{"compound": "(011)-oriented GaIrS surface", "space_group": "Pmn21", "system": "outermost layer Ga, subsurface S", "method": "r2SCAN meta-GGA", "work function φ [eV]": 5.02}